Within PET-MAD-S 1.6 (machine-learned potential), Hf3ZrO8 [P-42m, No. 111] (+2% uniaxial strain along [001]) is found to have an elastic strain energy of 4.074 meV atom⁻¹ and a uniaxial stress (tension positive) of 5.588 GPa. Within DFT (PBEsol), SnSiO4 [P2, No. 3] (-4.5% uniaxial strain along [010]) is found to have an elastic strain energy of 2.931 meV atom⁻¹ and a uniaxial stress (tension positive) of -1.267 GPa. Within SevenNet-l3i5 (machine-learned potential), Y2GaVO7 [Cm, No. 8] (-1.5% uniaxial strain along [010]) is found to have an elastic strain energy of 0.705 meV atom⁻¹ and a uniaxial stress (tension positive) of -0.998 GPa. Within r2SCAN meta-GGA, Nb6CN2 [P-3m1, No. 164] (-1% biaxial strain in the (0001) plane) is found to have an elastic strain energy of 3.826 meV atom⁻¹ and a mean in-plane stress (negative in compression) of -4.130 GPa. Within MACE-MPA-0 (machine-learned potential), LaPt4In [F-43m] (+1% biaxial strain in the (001) plane) is found to have an elastic strain energy of 1.872 meV atom⁻¹ and a mean in-plane stress (negative in compression) of 1.510 GPa. high quartz (SiO2) (-2.4% uniaxial strain along [1-100]) was studied in Vashishta (force field), where its elastic strain energy equals 1.651 meV atom⁻¹ and its uniaxial stress (tension positive) equals -1.608 GPa. Within DFT (PBEsol), Mg3Al2N4 [C2/c, No. 15] (+2.4% uniaxial strain along [100], other dimensions held) is found to have an elastic strain energy of 2.985 meV atom⁻¹ and a uniaxial stress (tension positive) of 3.681 GPa. NaAgCl2 [P4/mmm, No. 123] (+2.4% biaxial strain in the (110) plane) was studied in SevenNet-l3i5 (machine-learned potential), where its elastic strain energy equals 3.338 meV atom⁻¹ and its mean in-plane stress (negative in compression) equals 0.928 GPa. MgCo3O4 [P2/m, No. 10] (-2.4% uniaxial strain along [010]) was studied in PET-OMat-S (machine-learned potential) (remark: doubtful), where its elastic strain energy equals 3.945 meV atom⁻¹ and its uniaxial stress (tension positive) equals -5.457 GPa. CdZnSSe [P3m1, No. 156] (-0.75% biaxial strain in the (0001) plane) was studied in PET-OMat-S (machine-learned potential), where its elastic strain energy equals 0.800 meV atom⁻¹ and its mean in-plane stress (negative in compression) equals -0.691 GPa. PbB2GeO6 [R-3, No. 148] (-3% biaxial strain in the (0001) plane) was studied in SevenNet-0 (machine-learned potential), where its elastic strain energy equals 14.26 meV atom⁻¹ and its mean in-plane stress (negative in compression) equals -6.607 GPa. cubic BaTiO3 [Pm-3m, No. 221] (+3% uniaxial strain along [111], other dimensions held) was studied in DFT-LDA, where its elastic strain energy equals 12.48 meV atom⁻¹ and its uniaxial stress (tension positive) equals 10.44 GPa. Pb6Sn2Se3Te5 [Amm2, No. 38] (+0.5% biaxial strain in the (001) plane) was studied in PET-OMat-S (machine-learned potential), where its elastic strain energy equals 0.532 meV atom⁻¹ and its mean in-plane stress (negative in compression) equals 0.513 GPa. Within rigid-ion Morse (force field), layered α-LiAlO2 (+0.75% biaxial strain in the (0001) plane) is found to have an elastic strain energy of 1.433 meV atom⁻¹ and a mean in-plane stress (negative in compression) of 3.803 GPa. Within MACE-MPA-0 (machine-learned potential), a two-dimensional structure of Zr2HfSnTe8 (+0.8% biaxial strain in its plane) is found to have an elastic strain energy of 0.840 meV atom⁻¹ and an average in-plane stress (tensile positive) of 0.334 N/m. Within PET-OMat-S (machine-learned potential), Sr3TiMoO7 [I4mm, No. 107] (+3% biaxial strain in the (100) plane, other dimensions held) is found to have an elastic strain energy of 21.68 meV atom⁻¹ and a mean in-plane stress (negative in compression) of 7.759 GPa. Zr3SiO8 [P-43m, No. 215] (+1.2% uniaxial strain along [110]) was studied in r2SCAN meta-GGA, where its elastic strain energy equals 1.228 meV atom⁻¹ and its uniaxial stress (tension positive) equals 3.122 GPa. 3R-MoSSe [R3m, No. 160] (-1% biaxial strain in the (0001) plane) was studied in PBE+D3(BJ), where its elastic strain energy equals 2.910 meV atom⁻¹ and its mean in-plane stress (negative in compression) equals -2.582 GPa. GeSi2 [C2/c, No. 15] (-3.6% biaxial strain in the (001) plane) was studied in DFT-LDA, where its elastic strain energy equals 38.80 meV atom⁻¹ and its mean in-plane stress (negative in compression) equals -9.032 GPa. Within DFT (PBEsol), HfZrO4 [P-4m2, No. 115] (-1.6% biaxial strain in the (110) plane) is found to have an elastic strain energy of 8.571 meV atom⁻¹ and a mean in-plane stress (negative in compression) of -7.743 GPa. Within DFT (PBE), HgZnSeTe [R3m, No. 160] (+2.4% biaxial strain in the (0001) plane, other dimensions held) is found to have an elastic strain energy of 10.09 meV atom⁻¹ and a mean in-plane stress (negative in compression) of 2.123 GPa. Ta2Si3C5 [I-4m2] (+0.8% biaxial strain in the (001) plane) was studied in PET-OMAD-S (machine-learned potential), where its elastic strain energy equals 1.443 meV atom⁻¹ and its mean in-plane stress (negative in compression) equals 2.413 GPa. stannite-type Cu2ZnSnS4 (-1.6% uniaxial strain along [001]) was studied in DFT-LDA, where its elastic strain energy equals 0.892 meV atom⁻¹ and its uniaxial stress (tension positive) equals -0.929 GPa. Within PET-MAD-S 1.6 (machine-learned potential), Ba3ZrTi2O9 [Cmm2, No. 35] (+1.6% biaxial strain in the (100) plane, other dimensions held) is found to have an elastic strain energy of 6.402 meV atom⁻¹ and a mean in-plane stress (negative in compression) of 4.569 GPa.